V₃MoO₈ (Cm, monoclinic), at p = 9 GPa / LDA / cell volume per atom: 10 Å^3/atom
Mg₃GeO₄ (Cmmm, orthorhombic) / PBE+D3(BJ) / cell volume per atom: 11 Å^3/atom
PbCdMgGeO₆ (R3, rhombohedral) / PET-OMat-S (machine-learned potential) / cell volume per atom: 12 Å^3/atom
GeSi5N8 (Pm) / r2SCAN (remark: doubtful) / heat of formation: -1.1 eV/atom